Calculated properties

| Crystal | Symmetry | System | Theory | Result |
|---|---|---|---|---|
| SrO3 | Aea2 | - | r²SCAN | one-dimensional rms displacement of Sr atoms at 0 K 0.044 Å; one-dimensional rms displacement of O atoms at 0 K 0.067 Å |
| Cu2BeSnSe4 | I-4 | - | HSE06 + SOC | intrinsic Seebeck coefficient at 600 K -558 μV K⁻¹; intrinsic Seebeck coefficient at 900 K -322 μV K⁻¹ |
| AgSnO(PO₄) | C2/c | 300 K | r²SCAN | median MFP of heat-carrying phonons 6.2 nm; median vg (heat carriers) 2.2 km s⁻¹; median lifetime of the phonons responsible for heat conduction 2.8 ps |
| BaY2O4 | Cmcm | - | r²SCAN | one-dimensional rms displacement of Ba atoms at 298 K 0.083 Å; one-dimensional rms displacement of Y atoms at 298 K 0.071 Å; one-dimensional rms displacement of O atoms at 298 K 0.084 Å |
| Na2S2O7 | P-1 | electrons | r2SCAN + SOC | S at carrier concentration 1e+18 cm⁻³ and T = 900 K -566 μV K⁻¹; S at carrier concentration 1e+19 cm⁻³ and T = 900 K -369 μV K⁻¹; S at carrier concentration 1e+20 cm⁻³ and T = 900 K -182 μV K⁻¹ |
| SrAg₂GeSe₄ | I222 | - | r2SCAN+rVV10 | cell volume per atom 25.1 A^3/atom |
| Ca2CdSb2 | Pnma | at 300 K | r2SCAN+rVV10 | frequency below which phonons contribute 50% of κL 36 cm^-1; frequency below which phonons contribute 90% of κL 173 cm^-1 |
| ZnTiN₂ | I4̄2d | holes | HSE06 + SOC | highest power factor normalised by the relaxation time at room temperature 17 ×10¹⁰ W/(m K² s); highest power factor normalised by the relaxation time at 600 K 43 ×10¹⁰ W/(m K² s); highest power factor normalised by the relaxation time at 900 K 57 ×10¹⁰ W/(m K² s) |
| Lu₃AlO₆ | R3̄ | n-type carriers | r2SCAN + SOC | highest power factor normalised by the relaxation time at room temperature 3.7 ×10¹⁰ W/(m K² s); highest power factor normalised by the relaxation time at 600 K 10 ×10¹⁰ W/(m K² s); highest power factor normalised by the relaxation time at 900 K 17 ×10¹⁰ W/(m K² s) |
| Cs₃(B₁₂H₁₂)I | R3̄m | - | r²SCAN | phonon free energy Fph(50 K) 166 meV per atom; phonon free energy Fph(100 K) 163 meV per atom; phonon free energy Fph(200 K) 154 meV per atom; phonon free energy Fph(298 K) 141 meV per atom; phonon free energy Fph(600 K) 81 meV per atom; phonon free energy Fph(1000 K) -41 meV per atom |
| Al₂CO | Pna2₁ | - | r²SCAN | strongest IR peak position 833 cm^-1; band strength A of the most intense IR absorption 728 km/mol; total integrated IR intensity 4452 km/mol; highest longitudinal-optic (LO) polar mode frequency 960 cm^-1 |
| Nb₇Ru₆B₈ | P6/m | - | r²SCAN | phonon free energy Fph(50 K) 62 meV per atom; phonon free energy Fph(100 K) 61 meV per atom; phonon free energy Fph(200 K) 52 meV per atom; phonon free energy Fph(298 K) 36 meV per atom; phonon free energy Fph(600 K) -52 meV per atom; phonon free energy Fph(1000 K) -224 meV per atom |
| SrGa₂As₂O₇ | R32 | - | HSE06 | ε∞ 2.96; RI 1.72; birefringence 0.103; reflectance in the transparent region below the gap 0.070; electronic polarizability volume 18.3 Å³ per formula unit |
| Dy3(SeO3)4F | P63mc | - | HSE06 | ε∞ 2.94; RI 1.71; birefringence 0.018; reflectance in the transparent region below the gap 0.069; electronic polarizability volume 29.5 Å³ per formula unit |
| Ag2GeS3 | Cmc21 | - | r²SCAN | powder SHG coefficient 27.4 pm/V; maximum SHG coefficient d for parallel pump and harmonic polarizations 29.9 pm/V; Miller coefficient 0.116 pm/V |
| YbAuBi | P6₃mc | - | r²SCAN | electron-phonon resistivity at 300 K 87.0 μΩ-cm |